Calculated properties

When cubic Cu<sub>3</sub>N (strained +5.4% in shear between [001] and [110]) is calculated with PBEsol, the total energy per atom referenced to zero strain is 2.386 meV per atom and the shearing stress (τ) is 1.059 GPa.

We ran PET-MAD-S 1.6 (machine-learned potential) on Cr3B4 [Immm] (-1.6% uniaxial strain along [001]) and found that its total energy per atom referenced to zero strain is 3.440 meV per atom and its σ (uniaxial, tension positive) is -8.890 GPa.

We ran PET-OMat-S (machine-learned potential) on tetragonal tin titanium oxide (Sn<sub>2</sub>TiO<sub>4</sub>) [P4<sub>2</sub>/mbc, #135] ((001) plane strained biaxially by +3%) and found that its total energy per atom referenced to zero strain is 7.073 meV per atom and its direction-averaged in-plane stress σ<sub>ip</sub> (positive for tension) is 2.161 GPa.

We ran LDA on orthorhombic beryllium cadmium zinc selenide (BeCdZnSe<sub>3</sub>) [Imm2, #44] (under uniaxial strain of -3.6% in the [010] direction, other dimensions fixed) and found that its total energy per atom referenced to zero strain is 10.66 meV per atom and its σ (uniaxial, tension positive) is -4.346 GPa.

When tetragonal intermetallic Fe<sub>5</sub>Co<sub>2</sub>Pt<sub>2</sub>Ni [P4mm, #99] ((100) plane strained biaxially by -2.4%) is calculated with SevenNet-l3i5 (machine-learned potential), the total energy per atom referenced to zero strain is 6.072 meV per atom and the direction-averaged in-plane stress σ<sub>ip</sub> (positive for tension) is -2.935 GPa.

When trigonal intermetallic AuPbBi [P3m1, #156] (ε<sub>biax</sub> = +2% in the (0001) plane, all other strains zero) is calculated with PBEsol (remark: doubtful), the total energy per atom referenced to zero strain is 4.029 meV per atom.

When orthorhombic intermetallic LaIrPd [Imma, #74] (ε<sub>biax</sub> = +4.5% in the (001) plane, all other strains zero) is calculated with CHGNet 0.3.0 (machine-learned potential), the total energy per atom referenced to zero strain is 63.94 meV per atom and the direction-averaged in-plane stress σ<sub>ip</sub> (positive for tension) is 10.06 GPa.

We ran PBEsol on trigonal barium scandium rhodium oxide (BaScRhO<sub>6</sub>) [P-31c, #163] ((0001) plane strained biaxially by -3%) (remark: doubtful) and found that its total energy per atom referenced to zero strain is 15.47 meV per atom and its direction-averaged in-plane stress σ<sub>ip</sub> (positive for tension) is -4.511 GPa.

We ran LDA on B2 FeSi ((111) plane strained biaxially by +1%) and found that its total energy per atom referenced to zero strain is 2.236 meV per atom and its direction-averaged in-plane stress σ<sub>ip</sub> (positive for tension) is 4.228 GPa.

We ran r2SCAN on orthorhombic ordered IrRh<sub>2</sub>Al<sub>1.5</sub>Ga<sub>1.5</sub> [Pmmm, #47] (uniaxially strained by +2.4% along [100]) and found that its total energy per atom referenced to zero strain is 3.599 meV per atom and its σ (uniaxial, tension positive) is 2.849 GPa.

When NbF4 [I4/mmm] (+3% biaxial strain in the (001) plane, other dimensions held) is calculated with r2SCAN+D3(BJ), the total energy per atom referenced to zero strain is 22.84 meV per atom and the direction-averaged in-plane stress σ<sub>ip</sub> (positive for tension) is 8.532 GPa.

We ran PET-OMat-S (machine-learned potential) on tetragonal intermetallic Mn<sub>2</sub>AgAl<sub>3</sub> [P4/mmm, #123] (uniaxially strained by -1.5% along [001]) and found that its total energy per atom referenced to zero strain is 1.003 meV per atom and its σ (uniaxial, tension positive) is -1.413 GPa.

When triclinic niobium vanadium oxide (Nb<sub>3</sub>VO<sub>10</sub>) [P1, #1] ((001) plane strained biaxially by -0.8%) is calculated with r2SCAN, the total energy per atom referenced to zero strain is 1.311 meV per atom and the direction-averaged in-plane stress σ<sub>ip</sub> (positive for tension) is -1.888 GPa.

When tetragonal strontium aluminum oxide (Sr<sub>3</sub>Al<sub>2</sub>O<sub>6</sub>) [I4/mmm, #139] (ε<sub>biax</sub> = +2.4% in the (100) plane, all other strains zero) is calculated with SevenNet-0 (machine-learned potential), the total energy per atom referenced to zero strain is 11.74 meV per atom and the direction-averaged in-plane stress σ<sub>ip</sub> (positive for tension) is 5.624 GPa.

When rhombohedral hafnium nitride (Hf<sub>4</sub>N<sub>3</sub>) [R-3m, #166] ((0001) plane strained biaxially by +3%) is calculated with MACE-MPA-0 (machine-learned potential), the total energy per atom referenced to zero strain is 29.66 meV per atom and the direction-averaged in-plane stress σ<sub>ip</sub> (positive for tension) is 11.56 GPa.

We ran MACE-MPA-0 (machine-learned potential) on cubic intermetallic PtAg<sub>3</sub> [Pm-3m, #221] (strained +3.6% in shear between [001] and [110]) and found that its total energy per atom referenced to zero strain is 3.859 meV per atom and its shearing stress (τ) is 1.993 GPa.

We ran LDA on stannite-type Cu<sub>2</sub>HgGeS<sub>4</sub> ((100) plane strained biaxially by +2%) and found that its total energy per atom referenced to zero strain is 3.958 meV per atom and its direction-averaged in-plane stress σ<sub>ip</sub> (positive for tension) is 1.664 GPa.

When tetragonal intermetallic Pt<sub>4</sub>Cu<sub>3</sub>Al [I4/mmm, #139] ((001) plane strained biaxially by +2%) is calculated with MACE-MPA-0 (machine-learned potential), the total energy per atom referenced to zero strain is 4.034 meV per atom and the direction-averaged in-plane stress σ<sub>ip</sub> (positive for tension) is 2.107 GPa.

We ran PET-MAD-S 1.6+D3(BJ) (machine-learned potential) on stibnite Sb<sub>2</sub>S<sub>3</sub> (uniaxially strained by +1.5% along [001]) and found that its total energy per atom referenced to zero strain is 0.504 meV per atom and its σ (uniaxial, tension positive) is 0.427 GPa.

When MgBi2O6 [P42/mnm] (+2% biaxial strain in the (001) plane, other dimensions held) is calculated with PBEsol, the total energy per atom referenced to zero strain is 7.538 meV per atom and the direction-averaged in-plane stress σ<sub>ip</sub> (positive for tension) is 4.918 GPa.

When Ti2CoNiSi2 [R3m] (+3% biaxial strain in the (0001) plane, other dimensions held) is calculated with r2SCAN+rVV10, the total energy per atom referenced to zero strain is 27.04 meV per atom and the direction-averaged in-plane stress σ<sub>ip</sub> (positive for tension) is 9.343 GPa.

When B2 MnPd [Pm-3m, #221] ((001) plane strained biaxially by +2.4%) is calculated with LDA (remark: not the ground state; doubtful), the total energy per atom referenced to zero strain is -2.185 meV per atom.

We ran PBEsol on orthorhombic Ga<sub>5</sub>N<sub>2</sub>P<sub>2</sub>As [Imm2, #44] (uniaxially strained by -1% along [010]) and found that its total energy per atom referenced to zero strain is 0.868 meV per atom and its σ (uniaxial, tension positive) is -1.652 GPa.

When cubic ordered Sr<sub>0.5</sub>Ca<sub>0.5</sub>Y<sub>2</sub>O<sub>4</sub> [F-43m, #216] ((001) plane strained biaxially by -0.8%) is calculated with r2SCAN, the total energy per atom referenced to zero strain is 0.968 meV per atom and the direction-averaged in-plane stress σ<sub>ip</sub> (positive for tension) is -1.079 GPa.

When monoclinic ordered HfTe<sub>0.25</sub>Se<sub>0.75</sub> [C2, #5] ((010) plane strained biaxially by +0.8%) is calculated with SCAN+rVV10, the total energy per atom referenced to zero strain is 1.895 meV per atom and the direction-averaged in-plane stress σ<sub>ip</sub> (positive for tension) is 1.866 GPa.

We ran r2SCAN on rhombohedral strontium vanadium oxide (Sr<sub>3</sub>V<sub>2</sub>O<sub>8</sub>) [R-3m, #166] (uniaxially strained by +0.75% along [1-100]) and found that its total energy per atom referenced to zero strain is 0.182 meV per atom and its σ (uniaxial, tension positive) is 0.701 GPa.

We ran HSE06 on orthorhombic SrPd<sub>2</sub>AsP<sub>3</sub> [Imm2, #44] (ε<sub>biax</sub> = +1.6% in the (010) plane, all other strains zero) and found that its total energy per atom referenced to zero strain is 6.951 meV per atom and its direction-averaged in-plane stress σ<sub>ip</sub> (positive for tension) is 3.288 GPa.

We ran PET-OMat-S (machine-learned potential) on orthorhombic lanthanum iron aluminum oxide (La<sub>3</sub>FeAl<sub>2</sub>O<sub>9</sub>) [Cmmm, #65] (uniaxially strained by -1.6% along [010]) and found that its total energy per atom referenced to zero strain is 2.620 meV per atom and its σ (uniaxial, tension positive) is -4.775 GPa.

When V5Se4 [I4/m] (+2.25% biaxial strain in the (001) plane) is calculated with PBEsol, the total energy per atom referenced to zero strain is 11.82 meV per atom and the direction-averaged in-plane stress σ<sub>ip</sub> (positive for tension) is 5.497 GPa.

We ran MACE-MPA-0 (machine-learned potential) on RuIr [P-3m1] (-1% biaxial strain in the (0001) plane) and found that its total energy per atom referenced to zero strain is 7.481 meV per atom and its direction-averaged in-plane stress σ<sub>ip</sub> (positive for tension) is -8.700 GPa.

We ran PET-OMat-S (machine-learned potential) on hexagonal platinum zinc germanide (PtZn<sub>2</sub>Ge) [P6<sub>3</sub>/mmc, #194] ((0001) plane strained biaxially by -3%) and found that its total energy per atom referenced to zero strain is 26.66 meV per atom and its direction-averaged in-plane stress σ<sub>ip</sub> (positive for tension) is -9.360 GPa.

We ran PET-OMAD-S (machine-learned potential) on tetragonal molybdenum germanide (Mo<sub>5</sub>Ge<sub>3</sub>) [I4/mcm, #140] (uniaxially strained by -1.5% along [001]) and found that its total energy per atom referenced to zero strain is 3.352 meV per atom and its σ (uniaxial, tension positive) is -4.919 GPa.